DFT results

Crystal, Space group, System, experiment, Functional, Remark, Result
O12P2Pb5Si, "P21/m, monoclinic", -, -, r²SCAN+rVV10, -, formation enthalpy -2.12 eV/atom
CsCl-type BrCs, "Pm-3m, cubic", -, formation enthalpy = -405.8 kJ/mol (298 K), r²SCAN+rVV10, -, formation enthalpy -2.06 eV/atom
tetragonal OPd, -, -, "density = 8.3 g/cm³, cohesive energy = 741 kJ/mol (heats of formation)", r²SCAN+rVV10, -, ρ_calc 8.22 g cm⁻³; energy relative to competing phases -124 meV atom⁻¹; cohesive energy 4.26 eV/atom
lithium actinium titanium oxide (LiAcTi2O6), "Pmm2, orthorhombic", -, -, r²SCAN+rVV10, -, cell volume per atom 12.1 A^3/atom
As3F10Na, "P63, hexagonal", -, -, r²SCAN, -, net magnetization 0.00 μB/atom
GeO3Ti, "R-3, rhombohedral", -, -, r²SCAN+rVV10, -, electron effective mass m* 2.02 mₑ
rubidium lead chloride (RbPbCl3), "Cmcm, orthorhombic", -, -, DD-r²SCANH with spin-orbit coupling, -, Eg^dir − Eg (DD-r2SCANH) 0.13 eV
MgGa2, P63/mmc, -, MgGa2 (phase not stated): formation enthalpy = -34.2 kJ/mol (referred to solid Mg and solid Ga), rev-vdW-DF2, -, formation enthalpy -0.13 eV/atom
intermetallic Zn7Al, "Fm-3m, cubic", -, -, r²SCAN, -, ρ_calc 6.87 g cm⁻³; cohesive energy 1.70 eV/atom; total DOS at the Fermi energy 0.294 per eV per atom
intermetallic LiMgPdZn, "F-43m, cubic", -, -, r²SCAN, -, electrical resistivity of a square nanowire 8 nm wide at room temperature (r2SCAN) 18.2 μΩ·cm
cesium silver chloride (CsAgCl3), "I4/mmm, tetragonal", -, -, r²SCAN, -, "minimum ħω_p over polarizations 1.69 eV; solar absorptance αs (flat surface) 60 %; plasmonic FOM (−Re ε/Im ε) at 633 nm 0.42; reflectivity at 633 nm 30 %; T_vis (daylight, 10 nm thick film) 87 %"
Br2Cd2Se, "R-3m, rhombohedral", -, -, r²SCAN+rVV10, -, computed band gap Eg 1.70 eV
intermetallic WAl4, "Cm, monoclinic", -, -, r²SCAN, -, lowest intraband plasma frequency over all polarization directions 1.32 eV; ωp (maximum over directions) 3.02 eV; vF (rms) 3.03 10⁵ m/s; product of bulk resistivity and electron mean free path 34.5 10⁻¹⁶ Ω m²; best-axis ρλ product 20.3 10⁻¹⁶ Ω m²; resistivity scaling figure of merit ρ0 × λ (worst axis) 73.9 10⁻¹⁶ Ω m²
actinium chloride (AcCl3), "P63/m, hexagonal", -, -, r²SCAN+rVV10, -, net magnetization 0.00 μB/atom
HgO5Te2, "P21, monoclinic", -, -, r²SCAN, -, net magnetization 0.00 μB/atom
Mg2PdO4, Imma, -, -, HSE, -, computed lowest direct bandgap 2.53 eV
hafnium iron telluride (Hf2FeTe), "P63/mmc, hexagonal", -, -, r²SCAN, the magnetic order is undecided, net magnetization 0.00 μB/atom
intermetallic Y2Mg2Ru, "I4/mmm, tetragonal", "wavelength: 633, thickness: 10", -, "r²SCAN, for the best-conducting or the mean polarisation", -, lowest plasmon energy for the most conductive or the average polarisation 11.89 eV
intermetallic SrAg2Sn2, "I4/mmm, tetragonal", element: Sr, -, "PET-MAD, harmonic (on a structure that the potential relaxed and DFT didn't)", -, lowest Γ-point optical phonon frequency from a machine-learned potential (negative if imaginary) 11 1/cm; highest Γ-point phonon frequency without LO-TO splitting (machine-learning potential) 174 1/cm; minimum phonon frequency over cell-doubling q-points with a machine-learned interatomic potential (negative values denote imaginary frequencies) 12 1/cm; MLIP maximum phonon frequency 183 1/cm
ThRh3B, Pm-3m, -, -, r²SCAN, -, TDDFT absorption depth at 30.4 nm 15.0 nm; TDDFT absorption depth at 58.4 nm 5.4 nm; R(30.4 nm) from TDDFT 2.22 %; R(58.4 nm) from TDDFT 16.4 %
lead titanium oxide (Pb2TiO4), "Imm2, orthorhombic", -, -, r²SCAN, -, cell volume per atom 15.5 A^3/atom
MgRh2In, Fm-3m, -, -, "phonons alone in r²SCAN, at 300 K", -, r2SCAN electron mean free path at room temperature 35.0 nm
KNi2Po2, "I4/mmm, tetragonal", -, -, r²SCAN, the magnetic order is undecided, net magnetization 0.00 μB/atom
SnP, P2/m, -, -, r²SCAN+rVV10, -, net magnetization 0.00 μB/atom